Computed values

LAK + defect scattering theory run on orthorhombic NiSi (Pnma), ruthenium replacing silicon (remark: not checked against measurements) finished: direction-averaged residual resistivity per atomic percent in the dilute limit = 26.2 μΩ cm per at.%
r2SCAN + defect scattering theory run on cubic OsSi (Pm-3m), silicon vacancy defect (remark: not checked against measurements; may not be converged with the cell's size; spin-orbit coupling would change it) finished: residual resistivity per atomic percent in the dilute limit = 8.53 μΩ cm per at.%
PBEsol + defect scattering theory run on cubic W (Im-3m), substitutional chlorine dopant (remark: spin-orbit coupling would change it) finished: residual resistivity per atomic percent in the dilute limit = 9.82 μΩ cm per at.%
r2SCAN + defect scattering theory run on orthorhombic TiSi2 (Fddd), vanadium replacing titanium, axes labelled so that c > b > a (remark: not checked against measurements) finished: direction-averaged residual resistivity per atomic percent in the dilute limit = 2.75 μΩ cm per at.%, specific residual resistivity along the a axis (dilute limit) = 2.78 μΩ cm per at.%, residual resistivity increase per at.% of defects along [010], dilute limit = 2.66 μΩ cm per at.%, residual resistivity increase per at.% of defects along [001], dilute limit = 2.80 μΩ cm per at.%
LAK + defect scattering theory run on cubic Al3Zr (Pm-3m), zirconium vacancy defect (remark: not checked against measurements) finished: residual resistivity per atomic percent in the dilute limit = 10.1 μΩ cm per at.%
PBEsol + defect scattering theory run on cubic Ta (Im-3m), interstitial carbon finished: residual resistivity per atomic percent in the dilute limit = 4.81 μΩ cm per at.%
LAK + defect scattering theory run on tetragonal CuAl2 (I4/mcm), germanium replacing copper (remark: not checked against measurements) finished: direction-averaged residual resistivity per atomic percent in the dilute limit = 2.86 μΩ cm per at.%